{"formula": "zinc blende gallium antimonide", "sg": "F4̄3m", "case": "B on the Sb site (B_Sb), q = -2, defect density 1×10²⁰ cm⁻³, without phonon-carrier scattering", "xc": "r²SCAN + T-matrix and Boltzmann transport", "remark": "this method missed its lab check on dopants that give free carriers; the defect's scattering is probably a little low", "mean phonon-defect scattering rate τ⁻¹ at a frequency of 0.5 THz [ns⁻¹]": 0.062, "mean phonon-defect scattering rate τ⁻¹ at a frequency of 1 THz [ns⁻¹]": 1.2, "mean phonon-defect scattering rate τ⁻¹ at a frequency of 1.5 THz [ns⁻¹]": 18, "mean phonon-defect scattering rate τ⁻¹ at a frequency of 2 THz [ns⁻¹]": 71, "mean phonon-defect scattering rate τ⁻¹ at a frequency of 3 THz [ns⁻¹]": 110}
{"formula": "quartz-type germanium dioxide", "case": "Mg on the Ge site (Mg_Ge)", "xc": "HSE06", "remark": "the carriers may be the host's own; a charge may not be stable; the host's gap may be too narrow", "trap level Et − Ev (+4/+3) [eV]": 0.78, "trap depth Ec − Et (+4/+3) [eV]": 5.07}